[DFT-HSE06] double perovskite La2NaO6Ta, +1.5% shear strain between [010] and [100]: computed Eg = 5.7 eV
[DFT (LDA)] rock-salt InSe, +2% uniaxial strain along [001]: volume per atom = 24 Å^3/atom